DFT results

| Formula | Symmetry | Theory | Remark | Energy relative to the composition-weighted average of Sc3InN4 and Sc3AlN4 in their Pmmm forms [meV/atom] |
|---|---|---|---|---|
| Sc6AlInN8 | Pmm2 | DFT-HSE06 | doubtful: it includes the strain energy of another functional's geometry | -1.828 |